At the SevenNet-0+D3(BJ) (machine-learned potential) level, rhombohedral CBrN (R3m) shows an isotropic shear modulus μ (Hill approximation) of 5.78 GPa, an E_VRH of 15.10 GPa, a C11 of 9.95 GPa, a C12 of 5.20 GPa, a C13 of 3.78 GPa and a C33 of 121.4 GPa.
According to PBEsol+D3(BJ), tetragonal RbKCdO2 (I4mm) ((001) in-plane biaxial strain of -3%) has a mean atomic volume of 21 A^3/atom.
According to DFT-r2SCAN, tetragonal MnNiZn2 (I4/mmm) (under an applied pressure of 3 GPa) has a density of states within about 0.2 eV of the Fermi energy of 0.384 states/eV per atom, an average vF of 5.810 10⁵ m/s, a spin polarization P close to the Fermi level of -13.76 %, an isotropic shear modulus μ (Hill approximation) of 53.04 GPa, an E_VRH of 141.1 GPa and a C11 of 185.8 GPa.
According to DFT-PBEsol, Ga4AlAsN6 (R3) has a me* of 0.30 m_0.